Calculated properties

crystal  space group  system  experiment  theory  remark  result
orthorhombic Y<sub>3</sub>RuSb<sub>6</sub>  Pmmn  -  -  r²SCAN+rVV10  -  mean atomic volume 26.1 Å³ per atom
monoclinic KBaLaTi<sub>2</sub>ReO<sub>9</sub>  Cm  -  -  r²SCAN+U  -  mean atomic volume 12.8 Å³ per atom
Ir2WTe6  P-1  -  -  r²SCAN+rVV10  -  exfoliation energy (E<sub>exf</sub>) 21.7 meV/Å²
LuSbO4  C2/m  no spin  -  DFT (r2SCAN)  -  theoretical E<sub>gap</sub> 2.78 eV
monoclinic Cd<sub>4</sub>AlPTe<sub>4</sub>  Cm  -  -  r²SCAN+rVV10  -  enthalpy of formation -0.48 eV atom⁻¹
alpha-MoSi2  I4/mmm  -  density 6.3 g/cm³ (tetragonal C11, directly measured)  DFT (r2SCAN)  -  mass per unit volume 6.30 g/cm3; E<sub>coh</sub> 5.46 eV atom⁻¹; DOS(E<sub>F</sub>) 0.068 per eV per atom
trigonal Cu<sub>5</sub>FeRh<sub>6</sub>O<sub>13</sub>  P3m1  -  -  r²SCAN+U  -  shear modulus 49 GPa; tensile modulus 134 GPa
tetragonal CrNi<sub>2</sub>Ga<sub>2</sub>  P4/nmm  -  -  DFT (r2SCAN)  -  mass per unit volume 8.40 g/cm3; energy relative to competing phases 48 meV atom⁻¹; E<sub>coh</sub> 3.97 eV atom⁻¹; DOS(E<sub>F</sub>) 0.40 per eV per atom
Ca3Cu8O11  Pmmn  -  -  r²SCAN+U+rVV10  -  bulk elastic modulus 67 GPa
tetragonal Ba<sub>3</sub>Ta<sub>4</sub>O<sub>12</sub>  P4/mmm  (100) facet  -  DFT (r2SCAN)  -  work function 1.89 eV
orthorhombic NaYV<sub>2</sub>O<sub>6</sub>  Pmc2<sub>1</sub>  bands: r2scan, kelvin: 600  -  r²SCAN+DMFT on the frontier bands at 600 K  -  single-axis instantaneous local moment (frontier-band DMFT) 1.02 μB
orthorhombic CsCeCl<sub>3</sub>  Pnma  -  -  r²SCAN+U  not an altermagnet  transport spin polarization for the optimal current direction 0.00 %; largest altermagnetic splitting between spin-up and spin-down bands 0.00 eV; average AM spin splitting 0.000 eV